DFT results

| compound | symmetry | case | functional | result |
|---|---|---|---|---|
| Al5N4P | No. 119 | neutral P-site vacancy, 50 atoms per supercell, pure elements as reference | DFT-PBEsol | defect formation energy -0.9 eV |
| Pb6CdTe7 | No. 139 | In substituting for Pb (site 2 of 3), site fraction 1/12 | DFT-HSE06 | calculated ε(lowest unoccupied) − ε(highest occupied) 0.000 eV |
| CaAl2O4(010) | No. 11 | 3.8 Å thick | DFT (LDA) | ionization potential (IP) 5.7 eV |
| MoAl2 | No. 63 | - | DFT (LDA) | density of states N(E) averaged over approximately E_F ± 0.2 eV 0.305 states/eV per atom |